First-principles data

Q: What does r²SCAN+U give for tetragonal TlFeF₄ (space group No. 127)?
A: The volume is 15 Å³ per atom.